## SiH2* → SiH* + H* on Ir(211)
optB88-vdW//rev-vdW-DF2 results
remark: the same calculation in rev-vdW-DF2 missed its lab check; the saddle is mainly another motion than the bond's breaking
activation barrier from the adsorbed reactant: 0.11 eV